First-principles data

rutile GeO2, Sb–Si complex (Sb_Ge–Si_Ge), charge state +1, C_2v symmetry by PBEsol at r²SCAN's lattice => ⟨d(Si–O)⟩ over 4 O neighbors of the defect Si 1.784 angstrom